Within GGA-PBEsol, the band of the Hf-O stretch of O bonded to B and Hf (one mode per cell) at the reacting site after the step B-O-H* + HfCl4 → B-O-HfCl3* + HCl (earlier: BCl3 binds at O-H and loses Cl as HCl, then H2O replaces the grafted group's Cl with OH, releasing HCl (twice)) on hydroxylated α-cristobalite SiO$_{2}$(101) (single silanols, 4.9 OH/nm²) (cell covering 1.6 square nanometres) (remark: the product may have lower forms) is found to have a ⟨d⟩ of the stretching bonds of 2.064 angstrom.

Within GGA-PBEsol, the band of the antisymmetric Mo-O stretch of O bonded to Mo (one mode per cell) at the reacting site after the step O-H* + MoO2Cl2 → O-MoO2Cl* + HCl on TiN(111) with one monolayer of O continuing the lattice at the next N sites, every third O carrying H (cell covering 0.9 square nanometres) (remark: an idealized termination; the product may have lower forms) is found to have a ⟨d⟩ of the stretching bonds of 1.711 angstrom.

The band of the Mo-Cl stretch of Cl bonded to Mo (one mode per cell) at the reacting site after the step MoO2Cl2 → MoO2Cl* + Cl* on bare W(110) surface (cell covering 1.1 square nanometres) was studied in GGA-PBEsol (remark: the product may have lower forms), where its ⟨d⟩ of the stretching bonds equals 2.277 angstrom.

Within rev-vdW-DF2, the band of the O-H stretch of OH bonded to Ga (one mode per cell) at the reacting site after the step O-H* + AlMe3 → O-AlMe2* + CH4 on amorphous InGaZnO$_{4}$ with 6.9 OH/nm² (cell covering 1.2 square nanometres) (remark: one small patch, and a learned potential made the glass; the product may have lower forms) is found to have a ⟨d⟩ of the stretching bonds of 0.973 angstrom.

Within r²SCAN+rVV10, the band of the antisymmetric N-H stretch of NH2 bonded to Hf (2 modes per cell) at the reacting site after the step N-Hf(NH2)(NMe2)2* + NH3 → N-Hf(NH2)2(NMe2)* + HNMe2 (earlier: Hf(NMe2)4 binds at N-H and loses NMe2 as HNMe2, then NH3 replaces the grafted group's NMe2 with NH2, releasing HNMe2) on β-Si3N4(0001) with 6.0 NH2 and 6.0 NH per nm² (1.5 nm² cell) (remark: the product may have lower forms) is found to have a ⟨d⟩ of the stretching bonds of 1.012 angstrom and a k$_{∥}$ (Cartesian, interatomic, along the bond) of 41.7 eV/Å².

Within GGA-PBEsol, the band of the Mo-O stretch of O bonded to Hf and Mo (one mode per cell) at the reacting site after the step O-MoF5* + H2O → O-MoF4(OH)* + HF (earlier: MoF6 binds at O-H and loses F as HF) on hydroxylated m-HfO$_{2}$(-111) surface (OH coverage: 2.3 nm⁻² terminal, 2.3 nm⁻² bridging) (cell covering 1.3 square nanometres) (remark: other bonds also changed, which the equation doesn't show; the product may have lower forms) is found to have a ⟨d⟩ of the stretching bonds of 1.726 angstrom.

The band of the Si-B stretch of BH2 bonded to Si (one mode per cell) at the reacting site after the step BH3(g) → BH2* + H* (at the two atoms of one dimer (bare Si and bare Si)) on clean Si0.5Ge0.5(001)-2×1 (2.5 nm² cell) was studied in r²SCAN+rVV10 (remark: the product may have lower forms), where its ⟨d⟩ of the stretching bonds equals 1.945 angstrom and its k$_{∥}$ (Cartesian, interatomic, along the bond) equals 13.1 eV/Å².

The band of the Si-O stretch of OH bonded to Si (mixed with the bend of OH bonded to Si; one mode per cell) at the reacting site after the step O-H* + HfCl4 → O-HfCl3* + HCl on (OH + H)/Si(100)-(2×1) with one pair on every dimer and all pairs oriented alike along the row (cell covering 1.2 square nanometres) was studied in rev-vdW-DF2 (remark: the product may have lower forms), where its ⟨d⟩ of the stretching bonds equals 1.683 angstrom.

Within r²SCAN+rVV10, the band of the symmetric Mo-C stretch of C bonded to three Mo, O and W (mixed with the skeletal bend at C bonded to three Mo, O and W; the higher in wavenumber of 2 such; one mode per cell) at the reacting site after the step W(CO)6 → W(CO)5* + CO* on bare Mo(110) surface (cell covering 1.1 square nanometres) (remark: the product may have lower forms) is found to have a ⟨d⟩ of the stretching bonds of 2.242 angstrom, a k$_{∥}$ (Cartesian, interatomic, along the bond) of 5.1 eV/Å² and a relative weight of the specified vibration in the band of 33 %.

The band of the C-H stretch of CH3 bonded to N (the 2nd highest in wavenumber of 7 such; 2 modes per cell) at the reacting site after the step Ta(NMe2)5 → Ta(NMe2)4* + NMe2* on bare Ru(0001) surface (cell covering 1.0 square nanometres) was studied in GGA-PBEsol (remark: another conformer than in r2SCAN+rVV10; the product may have lower forms), where its ⟨d⟩ of the stretching bonds equals 1.101 angstrom.

The band of the Al-N stretch of N bonded to Al and two C (mixed with the symmetric N-C stretch of CH3 bonded to N; one mode per cell) at the reacting site after the step SiMe3(NMe2) → SiMe3* + NMe2* on bare Al(111) (1.1 nm² cell) was studied in GGA-PBEsol (remark: the product may have lower forms), where its ⟨d⟩ of the stretching bonds equals 1.853 angstrom.

Within GGA-PBEsol, the band of the symmetric N-C stretch of CH3 bonded to N (3 modes per cell) at the reacting site after the step S-H* + Hf(NMe2)4 → S-Hf(NMe2)3* + HNMe2 on Ge(100)-(2×1), with one SH and one H on each dimer, and every SH on the same side of the row (1.3 nm² cell) (remark: the product may have lower forms) is found to have a ⟨d⟩ of the stretching bonds of 1.446 angstrom.

The band of the symmetric C-H stretch of CH2 bonded to two C (one mode per cell) at the reacting site after the step O-H* + Si(nPr)Cl3 → O-Si(nPr)Cl2* + HCl on hydroxylated α-Al2O3(0001), with 15.3 bridging OH per nm² (1.4 nm² cell) was studied in r²SCAN+rVV10 (remark: the product may have lower forms), where its ⟨d⟩ of the stretching bonds equals 1.095 angstrom and its k$_{∥}$ (Cartesian, interatomic, along the bond) equals 29.2 eV/Å².

The band of the O-H stretch of weakly hydrogen-bonded OH bonded to Hf and three Mg (the higher in wavenumber of 2 such; one mode per cell) at the reacting site after the step O-H* + Hf(NMe2)4 → O-Hf(NMe2)3* + HNMe2 on MgO(111) surface carrying 13.1 bridging OH groups per nm² (cell covering 0.9 square nanometres) was studied in GGA-PBEsol (remark: the product may have lower forms), where its ⟨d⟩ of the stretching bonds equals 0.975 angstrom.

Within rev-vdW-DF2, the band of the antisymmetric C-H stretch of CH3 bonded to Si (6 modes per cell) at the reacting site after the step O-H* + SiMe3(NMe2) → O-SiMe3* + HNMe2 on (001) facet of monoclinic ZrO$_{2}$ hydroxylated to 7.5 bridging OH sites per nm² (cell covering 1.1 square nanometres) (remark: the product may have lower forms) is found to have a ⟨d⟩ of the stretching bonds of 1.103 angstrom.

The band of the antisymmetric C-H stretch of CH3 bonded to C (4 modes per cell) at the reacting site after the step ZnEt* → Zn* + Et* (earlier: ZnEt2 dissociates at its bond to Et) on bare Ir(111) surface (cell covering 1.0 square nanometres) was studied in r²SCAN+rVV10 (remark: the product may have lower forms), where its ⟨d⟩ of the stretching bonds equals 1.099 angstrom.

Within GGA-PBEsol, the band of the antisymmetric Al-N stretch of N bonded to three Al and Hf (mixed with the Hf-N stretch of N bonded to three Al and Hf; the highest in wavenumber of 3 such; one mode per cell) at the reacting site after the step Hf(NMe2)4 → Hf(NMe2)3* + NMe2* on adsorbate-free AlN(10-10) (cell covering 0.9 square nanometres) (remark: the product may have lower forms) is found to have a ⟨d⟩ of the stretching bonds of 1.888 angstrom.

Within r²SCAN+rVV10, the band of the antisymmetric C-H stretch of CH3 bonded to N (the higher in wavenumber of 2 such; 4 modes per cell) at the reacting site after the step O-H* + Hf(NMe2)4 → O-Hf(NMe2)3* + HNMe2 on OH/4H-SiC(0001) (1 ML, Si on-top sites) (cell covering 1.0 square nanometres) (remark: an idealized termination; the product may have lower forms) is found to have a ⟨d⟩ of the stretching bonds of 1.093 angstrom and a k$_{∥}$ (Cartesian, interatomic, along the bond) of 29.6 eV/Å².

Within rev-vdW-DF2, the band of the antisymmetric Mo-O stretch of O bonded to Ga and Mo (mixed with the Ga-O stretch of O bonded to Ga and Mo; one mode per cell) at the reacting site after the step MoO2Cl2 → MoO2Cl* + Cl* on bare (010) surface of β-Ga$_{2}$O$_{3}$ (cell covering 1.4 square nanometres) (remark: other bonds also changed, which the equation doesn't show; the product may have lower forms) is found to have a ⟨d⟩ of the stretching bonds of 1.820 angstrom.